First-principles data

orthorhombic Sn3PbGe2Si2 (space group Fmm2, no. 42) by LDA => average distance d_avg from Pb to the 4 nearest atoms 2.745 angstrom